First-principles data

r2SCAN, for the best-conducting or the mean polarisation predicts that Ti3WN4 (space group Pm-3m) (remark: above a zero of ε1 at 3.15 eV that is too damped to count) has a lowest plasmon excitation energy (polarization-averaged or polarized along the best-conducting direction) of 16.20 eV.
r2SCAN, for the best-conducting or the mean polarisation predicts that hexagonal Sc₂GeN (space group P6₃/mmc) (remark: above a zero of ε1 at 3.86 eV that is too damped to count) has a lowest plasmon excitation energy (polarization-averaged or polarized along the best-conducting direction) of 14.34 eV.
r2SCAN, for the best-conducting or the mean polarisation gives monoclinic Zr₁₀C₉ (space group C2/c) (remark: above a zero of ε1 at 0.93 eV that is too damped to count) a lowest plasmon excitation energy (polarization-averaged or polarized along the best-conducting direction) of 16.52 eV.
r2SCAN+rVV10, for the best-conducting or the mean polarisation predicts that orthorhombic Sc₅Rh₄Si₆ (space group Immm) (remark: above a zero of ε1 at 0.98 eV that is too damped to count) has a lowest plasmon excitation energy (polarization-averaged or polarized along the best-conducting direction) of 19.01 eV.